crystal, case, theory, remark, result
Si3N4 on the polar planes of Al0.25Ga0.75N, N atom (bonded to 2 Al at 1.83 to 1.99 Å and 2 Ga at 1.90 to 1.91 Å; 4.6 Å from the defect's centre; 1.3 Å into the Al0.25Ga0.75N from the interface at the N face (000-1) of Al0.25Ga0.75N) at an N vacancy (charge +1; 5.8 Å into the Al0.25Ga0.75N from the interface at the N face (000-1) of Al0.25Ga0.75N) in a stack, r2SCAN ΔSCF on HSE06 geometries, atoms' shifts narrowly missed their lab check; one small model of the interface, change in the same atom's N 1s binding energy on introducing the defect 1.20 eV
reactant complex of the gas-phase protolysis TaH3Cp2 + CH3CH2OH → TaH2(CH3CH2O)Cp2 + H2, singlet, ωB97X-D3(BJ), -, relative entropy at 298 K and 1 bar (vs. separated reactants) -146.8 J/(mol K); sum of Hirshfeld atomic charges Σq over the fragment from reactant 1 0.04 e
amorphous In-Ga-Zn oxide (In:Ga:Zn = 2:3:1), "O atom (bonded to 2 In and 1 Ga; 3.13 Å from the defect) at an O vacancy (charge +2; the missing O was bonded to 1 In and 2 Ga; nearest metals Ga at 1.9 Å, Ga at 2.3 Å, In at 2.5 Å, In at 3.0 Å and Ga at 3.2 Å)", r2SCAN, "not checked against measurements; a learned potential made the glass; without the cell's charged background, about 0.2 eV higher per unit of positive charge; with the core hole its sign may differ", "O 1s binding energy shift in the initial-state approximation, relative to the O mean in the pristine film -0.18 eV; initial-state ΔBE(O 1s) vs. the same atom without the defect 0.23 eV"
"Si(100)-(2×1), with one NH2 and one H on each dimer, and every NH2 on the same side of the row", "C atom (in C5H2F6O2; bonded to H and 2 C) of reacted hexafluoroacetylacetone (enol) (inserted into a surface Si-Si bond), coverage 0.85 per nm²", r2SCAN+rVV10, other products may be lower, length of the C–H bond 1.08 Å; smallest bonded C–C distance 1.34 Å; max. C-C bond distance 1.51 Å; height above the topmost non-hydrogen atom of the adsorbate-free surface 0.8 Å
a-InGaO (In:Ga = 2:1), "O atom (bonded to 4 In; 3.87 Å from the defect) at interstitial H (charge +1; as a hydroxyl; nearest metals In at 2.6 Å, In at 2.6 Å, In at 2.8 Å, Ga at 2.8 Å and Ga at 3.0 Å)", HSE06 on r2SCAN geometries, such values missed their lab check; a learned potential made the glass, ¹⁷O NMR quadrupolar coupling parameter C_Q 1.62 MHz
the reaction RuCl2(CO)3* + H* → RuCl(CO)3* + HCl* on Ru/Si-terminated CsCl-type RuSi(110) precovered with 10.3 H per nm², 0.97 nm² cell, rev-vdW-DF2, this method missed its lab check on clean surfaces' barriers; an adsorbed state may be short-lived, activation energy relative to the separately adsorbed reactants 1.35 eV
a-GaZnO (Ga:Zn = 1:5), "O atom (neighbours Ga at 1.87 Å (which has 4 O), Zn at 1.91 Å (3 O), Zn at 2.07 Å (4 O), Zn at 2.10 Å (4 O); 2.84 Å from the defect) at an O vacancy (charge +2; the missing O was bonded to 4 Zn; nearest metals Zn at 1.9 Å, Zn at 2.4 Å, Zn at 2.7 Å, Zn at 2.8 Å and Ga at 3.1 Å), 1 eV broadening, energy scale calibrated to ZnO's measured peak", LAK with a full core hole on r2SCAN geometries, such values missed their lab check; a learned potential made the glass; includes a lasting rearrangement of the glass, onset energy of the oxygen K-edge NEXAFS spectrum at the 0.25 Mb level 531.90 eV; centre of gravity of the oxygen K-edge X-ray absorption spectrum over 528–548 eV 538.60 eV; energy position of peak 1 of 2 in the O K-edge X-ray absorption near-edge structure 535.2 eV; O K-edge absorption peak energy (2nd of 2 peaks) 537.2 eV
Si-O bond breaking by H2F3⁻(aq) in SiO2 modeled as a Si(OSiH3)(OH)2-OH cluster, "3 further explicit waters, etchant at 1 mol/L, associative path", r2SCAN-D4/SMD//B3LYP-D4, this method missed its lab check; the change with temperature is unreliable, log10 of the per-bond transition state theory rate in s⁻¹ at 80 °C in 1 M etchant 4.6
(111)-oriented SrF2 surface, "reaction Sr* + 2 F* + HNMe2(g) → Sr vacancy + SrF(NMe2)(g) + HF(g) at a top Sr atom (originally bonded to 7 F), 1.29 nm² cell", RPBE//r2SCAN+rVV10, r2SCAN+rVV10 missed its lab check on which materials etch, overall ΔE per removed atom 6.74 eV
4H-SiC, "(Si_C + F_C) complex, 4H polytype, charge +3, on the C site with 4 Si at 1.89 Å", r2SCAN, such values missed their lab check, "initial-state chemical shift of the carbon 1s binding energy, referenced to the perfect lattice, for the atom with the higher value of 2 distinct kinds lying 4.0 Å from the centre of the defect 1.47 eV; initial-state chemical shift of the carbon 1s binding energy for one atom 4.5 Å from the centre of the defect, referenced to the perfect lattice 1.22 eV"
wurtzite ZnO, "(Na_Zn + Ag_Zn) complex, charge 0, spin 1, about Cs symmetry, nucleus: O with 3 Zn at 1.99 to 2.02 Å and 1 Ag at 2.10 Å, 2.1 Å from the atom with the most spin, mean of 2 alike", PBEsol on HSE06 geometries, -, isotropic hyperfine parameter a for ¹⁷O -12.8 MHz; uniaxial hyperfine constant b of the oxygen-17 nucleus (A∥ = a + 2b) -15.5 MHz; nuclear quadrupole coupling constant of ¹⁷O -2.77 MHz; spin density integrated over the atom's Voronoi cell 0.229 electrons
PCl2 + rearranged NiPr2⁺ + 2e⁻ channel in the electron ionization of gas-phase PCl2(NiPr2), -, ωB97M-V//ωB97X-D3(BJ), not checked against measurements, "Eth (thermochemical, 0 K) 7.73 eV"
"hydroxylated α-Al2O3(0001), with 15.3 bridging OH per nm²", "one impact of a neutral 25 eV Ar atom, incident along the normal, aimed at a point 0.1 Å from the highest Al atom, on a line that passes 1.63 Å from H 0.8 Å above the top and 1.67 Å from H 0.8 Å above the top, slab at 0 K, depths below the host's highest atom, negative above it", r2SCAN molecular dynamics, "one trajectory, not a mean", nearest-neighbor distance of the projectile at t = 1.2 fs 2.96 Å; nearest-neighbor distance of the projectile at t = 7.1 fs 2.44 Å; nearest-neighbor distance of the projectile at t = 13 fs 2.03 Å; nearest-neighbor distance of the projectile at t = 19 fs 1.90 Å; nearest-neighbor distance of the projectile at t = 27 fs 1.72 Å; nearest-neighbor distance of the projectile at t = 30 fs 1.64 Å
bare Ni(111) surface, "ordered monolayer of the carboxylic acid C12H24O2 (R-COOH → RCOO* + ½ H2, R = undecyl), 5.5 molecules per nm², 2 per cell", rev-vdW-DF2, -, number of gauche defects in the tails 0 per cell; mean count of surface attachment bonds 2 per molecule; mean O_ads–Ni_surf bond length 1.95 Å
a 4-atom Re cluster on bare AlN(10-10), unreacted with the surface, r2SCAN+rVV10, this method missed its lab check, "total energy difference, heaped or upright configuration minus flat-lying configuration 0.97 eV"
"aqueous conversion of [GeF2(H2O)] (trigonal pyramidal, singlet) to [GeF2(H2O)2] (seesaw, singlet)", balanced by liquid water, ωB97M-V/SMD//B3LYP-D4 with no outer waters, not checked against measurements, ΔG⦵ at 25 °C 14.3 kJ/mol